formula & symmetry & system & theory & remark & max. atomic spin moment m$_s$ [μB] \\
\hline
HMnOCl & Cmc21 & - & DFT-r2SCAN & - & 4.383 \\
CdCsCl$_2$Br & P4/mmm, tetragonal & neutral Cs monovacancy, 40-atom supercell & DFT-r2SCAN & - & 0.060 \\
AgNaN$_2$O$_4$ & Fdd2, orthorhombic & neutral O monovacancy (3-fold site), 32-atom supercell & DFT-PBEsol & doubtful: two programs disagree under PBEsol & 0.651 \\
sodium manganese chloride NaMnCl$_3$ & R-3, rhombohedral & (10-11)-oriented surface, film 21.6 angstroms in thickness & DFT-HSE06 & - & 4.626 \\
hafnium titanium chromium nitride Hf$_2$TiCrN$_4$ & I-4m2, tetragonal & (100)-oriented surface, film 10.9 angstroms in thickness & DFT-HSE06 & doubtful & 3.484 \\
Cu2MgZnP4O14 & C2 & - & B1WC & - & 0.760 \\
Ag$_4$Na$_2$SrK$_5$As$_4$ & P1, triclinic & near configuration & DFT-r2SCAN & doubtful & 0.025 \\
Al15SiP12As4 & Imm2 & - & SCAN+rVV10 & doubtful & 0.050 \\
Pt$_2$V$_2$S$_3$Se$_5$ & Cm, monoclinic & - & DFT (LDA) & doubtful: the moment doesn't fit the electron count, so bands are partly filled on this k-mesh & 0.927 \\
CuSiO$_3$ & Pmma, orthorhombic & - & rVV10 & not the ground state & 0.665 \\
MnMgSe$_2$O$_8$ & I-4m2, tetragonal & - & r2SCAN+rVV10 & - & 4.572 \\
palladium cobalt copper oxide Pd$_4$CoCu$_3$O$_8$ & R-3m, rhombohedral & - & DFT-HSE06 & - & 0.949 \\